DFT results

- MgCoCuO3 (space group Pmn21, no. 31): r²SCAN (remark: doubtful: the cell and its end members may not have kept one structure) excess enthalpy over a mechanical mixture of Pmmn MgCu2O3 and Pmmn MgCo2O3 15.85 meV per atom
- Mg2Co3CuO6 (space group Pm, no. 6): r²SCAN (remark: not the ground state; doubtful: the cell and its end members may not have kept one structure) excess enthalpy over a mechanical mixture of Pmmn MgCu2O3 and Pmmn MgCo2O3 9.716 meV per atom
- Mg2CoCu3O6 (space group Pm): PET-OMat-S (machine-learned potential) (remark: doubtful: the cell and its end members may not have kept one structure) excess enthalpy over a mechanical mixture of Pmmn MgCu2O3 and Pmmn MgCo2O3 20.69 meV per atom